DFT results

Calculations on a Zn atom (neighbours O at 1.89, 1.91, 1.96 and 2.16 Å; nearest metal In at 3.10 Å; 4.48 Å from the defect) at interstitial H (charge 0; as H on metal; nearest metals Zn at 1.7 Å, In at 2.6 Å, In at 2.8 Å, In at 3.0 Å and Ga at 3.2 Å) in low-density amorphous InGaZnO₄ (4.75 g/cm³) with LAK on r2SCAN geometries (remark: a learned potential made the glass; the structure isn't a minimum in HSE06; the isotropic part lacks core polarization; this form is never the stable one in HSE06) yield an a_iso(⁶⁷Zn) of 0.0 MHz, a smallest-magnitude principal value of the ⁶⁷Zn hyperfine tensor of -0.8 MHz, a principal ⁶⁷Zn hyperfine coupling constant of intermediate magnitude of -1.7 MHz and a ⁶⁷Zn HFC tensor principal value of greatest magnitude of 2.4 MHz.
Calculations on a Zn atom (neighbours O at 1.78, 1.81 and 2.46 Å; nearest metal Zn at 2.83 Å; 2.32 Å from the defect) at an O vacancy (charge +1; the missing O was bonded to 1 Ga and 2 Zn; nearest metals Ga at 1.7 Å, Zn at 1.9 Å, Zn at 2.3 Å, Zn at 3.3 Å and Zn at 3.6 Å) in Ga-Zn-O in the amorphous phase (Ga:Zn at. ratio 1:5) with LAK on r2SCAN geometries (remark: not checked against measurements; a learned potential made the glass; the structure isn't a minimum in HSE06; the isotropic part lacks core polarization; this form is never the stable one in HSE06) yield an a_iso(⁶⁷Zn) of -21.5 MHz, a smallest-magnitude principal value of the ⁶⁷Zn hyperfine tensor of -19.5 MHz, a principal ⁶⁷Zn hyperfine coupling constant of intermediate magnitude of -20.3 MHz and a ⁶⁷Zn HFC tensor principal value of greatest magnitude of -24.6 MHz.